Simulation summary

r2SCAN+rVV10 run on C₁₃H₁₂CrO₅ (space group P1̄) finished: average Bader charge of Cr = 1.19 e, average Bader charge of H = 0.08 e, average Bader charge of C = 0.29 e, average Bader charge of O = -1.18 e